First-principles data

Formula, Symmetry, System, Theory, DOS within ~0.4 eV of E_F [states/eV per atom]
Ag3Pd2Pt, "P-3m1, trigonal", "neutral antisite Ag on the Pt sublattice (AgPt), 36-atom supercell", DFT (PBEsol), 0.619